First-principles data

Ni3AuGe6 [No. 166] by r²SCAN => field gradient Vzz (Au) -25.6 ×10²¹ V/m², field gradient's asymmetry (Au) 0.00, quadrupole coupling size (Au) 338 MHz, highest NQR line (Au) 169 MHz
TaRh2Pt [No. 123] by r²SCAN => field gradient Vzz (Ta) 0.94 ×10²¹ V/m², quadrupole coupling size (Ta) 71.9 MHz, highest NQR line (Ta) 15.4 MHz
Ca2PdAuP2 [No. 187] by r²SCAN => field gradient Vzz (Au) 46.4 ×10²¹ V/m², field gradient's asymmetry (Au) 0.00
Rh6PdPt [No. 123] by r²SCAN => field gradient Vzz (Pt) 0.95 ×10²¹ V/m², field gradient's asymmetry (Pt) 0.00